Calculated properties

formula & space group & system & functional & remark & result \\
\hline
monoclinic ordered Hf$_{0.5}$Zr$_{0.5}$O$_{2}$ & Pc & Ga$_{Hf}$–V$_{O}$, -1 charge state, polar o-phase, Hf and Zr ordered on alternate (001) planes, O site with O–Hf = 2.04–2.14 Å (×2) and O–Zr = 2.17 Å (×1) & r2SCAN & such values missed their lab check, which had only other elements & initial-state Zr 3d binding-energy shift from the perfect crystal (one atom 2.8 Å from the defect's centre) 0.00 eV; initial-state Zr 3d binding-energy shift from the perfect crystal (one atom 3.5 Å from the defect's centre) -0.27 eV; initial-state Zr 3d binding-energy shift from the perfect crystal (one atom 4.1 Å from the defect's centre) -0.31 eV \\
m-ZrO$_{2}$ & - & point defect Sr$_{Zr}$, in the q = -2 charge state & r2SCAN & such values missed their lab check, which had only other elements & initial-state Zr 3d binding-energy shift from the perfect crystal (one atom 3.4 Å from the defect's centre, the lower in value of 2 sorts there) -0.52 eV; initial-state Zr 3d binding-energy shift from the perfect crystal (one atom 3.4 Å from the defect's centre, the higher in value of 2 sorts there) -0.34 eV; initial-state Zr 3d binding-energy shift from the perfect crystal (mean over 2 atoms 3.5 Å from the defect's centre, the lower in value of 2 sorts there) -0.48 eV; initial-state Zr 3d binding-energy shift from the perfect crystal (mean over 2 atoms 3.5 Å from the defect's centre, the higher in value of 2 sorts there) -0.35 eV; initial-state Zr 3d binding-energy shift from the perfect crystal (one atom 3.6 Å from the defect's centre) -0.36 eV; initial-state Zr 3d binding-energy shift from the perfect crystal (one atom 4.0 Å from the defect's centre) -0.55 eV \\